1. graphite (carbon) (#194), nanosheet, number of layers: 3: rev-vdW-DF2 mean nearest-neighbour distance 1.423 angstrom, separation of the outermost nuclei along the surface normal 6.704 angstrom, mean interlayer d-spacing 3.352 angstrom
2. Cd3HgS2Se2 (Cm), (010) surface, 10.8 Å film: GGA-PBE mean nearest-neighbour distance 2.566 angstrom, film thickness (nucleus to nucleus) 9.152 angstrom, closest atom–atom distance 2.456 angstrom
3. beta-Si3N4 (P63/m), (0001) surface, 4.4 Å film: GGA-PBE mean nearest-neighbour distance 1.675 angstrom, film thickness (nucleus to nucleus) 3.609 angstrom, closest atom–atom distance 1.616 angstrom
4. ordered NbAs0.5P0.5 (#44), (100) surface plane, 10.1 Å thick film: GGA-PBEsol mean nearest-neighbour distance 2.485 angstrom, film thickness (nucleus to nucleus) 8.644 angstrom, closest atom–atom distance 2.367 angstrom
5. titanium orthosilicate (TiSiO4) (#65), (010) surface plane, 9.6 Å thick film: GGA-PBE mean nearest-neighbour distance 1.836 angstrom, film thickness (nucleus to nucleus) 8.711 angstrom, closest atom–atom distance 1.721 angstrom
6. NiPdGeSi, slab model of the (010) surface, roughly 12 angstroms thick, using the ordered phase's crystallographic axes, outermost germanium atoms replaced by platinum: GGA-PBE mean nearest-neighbour distance 2.372 angstrom, separation of the outermost nuclei along the surface normal 10.36 angstrom, nearest-neighbor distance between a substituted site and the rest of the film 2.426 angstrom
7. 2H-silver, (0001) surface plane, 12.1 Å thick film: GGA-PBE mean nearest-neighbour distance 2.922 angstrom, film thickness (nucleus to nucleus) 9.521 angstrom, closest atom–atom distance 2.920 angstrom
8. β-lead fluoride, (111) surface plane, 10.4 Å thick film: GGA-PBE mean nearest-neighbour distance 2.525 angstrom, film thickness (nucleus to nucleus) 8.294 angstrom, closest atom–atom distance 2.514 angstrom
9. GaAl2N2As (P21), (100) surface, 5.2 Å film: GGA-PBE mean nearest-neighbour distance 1.968 angstrom, film thickness (nucleus to nucleus) 4.937 angstrom, closest atom–atom distance 1.838 angstrom
10. B2 iron rhodium (#221), (110) surface plane, 6.3 Å thick film: GGA-PBEsol mean nearest-neighbour distance 2.532 angstrom, film thickness (nucleus to nucleus) 4.268 angstrom, closest atom–atom distance 2.493 angstrom
11. PtIrGeSi (#31), (100) surface plane, 10.8 Å thick film: r²SCAN mean nearest-neighbour distance 2.393 angstrom, film thickness (nucleus to nucleus) 9.303 angstrom, closest atom–atom distance 2.295 angstrom
12. α-SnO (P4/nmm), sheet, 4 layers: PBE+D3(BJ) mean nearest-neighbour distance 2.243 angstrom, separation of the outermost nuclei along the surface normal 16.69 angstrom, mean interlayer d-spacing 4.782 angstrom
13. AgZn2Sr (#123), (110) surface plane, 4.9 Å thick film: GGA-PBEsol mean nearest-neighbour distance 2.802 angstrom, film thickness (nucleus to nucleus) 3.146 angstrom, closest atom–atom distance 2.569 angstrom
14. B2 IrAl (Pm-3m), (110) surface, 6.3 Å film: LDA mean nearest-neighbour distance 2.543 angstrom, film thickness (nucleus to nucleus) 4.391 angstrom, closest atom–atom distance 2.502 angstrom
15. rock-salt ScBi (Fm-3m), (110) surface, 10.5 Å film: GGA-PBEsol mean nearest-neighbour distance 2.928 angstrom, film thickness (nucleus to nucleus) 8.923 angstrom, closest atom–atom distance 2.851 angstrom
16. rock-salt strontium oxide (#225), (001) surface plane, 12.8 Å thick film: GGA-PBEsol mean nearest-neighbour distance 2.507 angstrom, film thickness (nucleus to nucleus) 10.21 angstrom, closest atom–atom distance 2.475 angstrom